gas-phase reaction PH2Et → PH2 + Et by PBE0-D3(BJ) -> P-C internuclear distance to the outgoing ligand in the undissociated reactant 1.852 Å, summed Wiberg-Mayer bond order to the departing ligand 1.00, compliance-based force constant of the bond that breaks 273 N/m, Bader charge of the leaving ligand in the reactant -0.44 e, non-ZPE-corrected dissociation energy to fragments in their unrelaxed geometries 337 kJ mol⁻¹
gas-phase reaction P(nPr)Cl2 → PCl2 + nPr by PBE0-D3(BJ) -> P-C internuclear distance to the outgoing ligand in the undissociated reactant 1.833 Å, summed Wiberg-Mayer bond order to the departing ligand 0.96, compliance-based force constant of the bond that breaks 275 N/m, Bader charge of the leaving ligand in the reactant -0.41 e, non-ZPE-corrected dissociation energy to fragments in their unrelaxed geometries 322 kJ mol⁻¹
the gas-phase reaction PEt → P + Et by PBE0-D3(BJ) -> P-C internuclear distance to the outgoing ligand in the undissociated reactant 1.840 Å, summed Wiberg-Mayer bond order to the departing ligand 1.04, compliance-based force constant of the bond that breaks 273 N/m, Bader charge of the leaving ligand in the reactant -0.47 e, non-ZPE-corrected dissociation energy to fragments in their unrelaxed geometries 306 kJ mol⁻¹
gas-phase reaction PEt3 → PEt2 + Et by PBE0-D3(BJ) -> P-C internuclear distance to the outgoing ligand in the undissociated reactant 1.849 Å, summed Wiberg-Mayer bond order to the departing ligand 0.96, compliance-based force constant of the bond that breaks 277 N/m, Bader charge of the leaving ligand in the reactant -0.50 e, non-ZPE-corrected dissociation energy to fragments in their unrelaxed geometries 338 kJ mol⁻¹
gas-phase reaction PH2(iPr) → PH2 + iPr by PBE0-D3(BJ) -> P-C internuclear distance to the outgoing ligand in the undissociated reactant 1.862 Å, summed Wiberg-Mayer bond order to the departing ligand 0.97, compliance-based force constant of the bond that breaks 260 N/m, Bader charge of the leaving ligand in the reactant -0.42 e, non-ZPE-corrected dissociation energy to fragments in their unrelaxed geometries 323 kJ mol⁻¹
the gas-phase reaction PMe2(tBu) → PMe2 + tBu by PBE0-D3(BJ) -> P-C internuclear distance to the outgoing ligand in the undissociated reactant 1.879 Å, summed Wiberg-Mayer bond order to the departing ligand 0.91, compliance-based force constant of the bond that breaks 243 N/m, Bader charge of the leaving ligand in the reactant -0.43 e, non-ZPE-corrected dissociation energy to fragments in their unrelaxed geometries 311 kJ mol⁻¹